Computed values

1. PtMoSe4 (P2/m), under 1 GPa pressure: GFN1-xTB (tight binding) density of states within about 0.2 eV of the Fermi level 0.741 states/eV per atom
2. Al2In2BiAs2Sb (Pmm2), -2% axial strain in the [010] direction: PBE+D3 calculated band gap 0.00 eV
3. In2Ga2AlSb5 (Imm2), +1.5% biaxial strain in the (001) plane: GGA-PBE (remark: doubtful) energy relative to the unstrained cell 2.749 meV/atom
4. Dy12Mn6Al (Im-3): GGA-PBE volume 23.9 Å³ per atom
5. Ge3Si3N8 (P31c), biaxial ε∥ = +2%, (0001) plane: MACE-MPA-0 (machine-learned potential) energy relative to the unstrained cell 10.54 meV/atom, mean in-plane stress, positive in tension 7.116 GPa
6. body-centered cubic vanadium, under 1.5 GPa pressure: WC density of states within about 0.2 eV of the Fermi level 1.696 states/eV per atom, mean Fermi velocity 4.124 10⁵ m/s
7. BiSb3Se2Te4, two-dimensional crystal, strained +0.5% along both in-plane axes: GGA-PBE electron affinity 4.55 eV
8. WMoP2I2 (Pmc21), biaxial ε∥ = -3%, (010) plane: r2SCAN+D3(BJ) lattice constant a 3.331 Å, lattice constant b 12.84 Å, lattice constant c 5.996 Å, density 7.715 g/cm³, mean distance to the nearest neighbour 2.518 Å, shortest distance from P to its first shell of neighbours 2.403 Å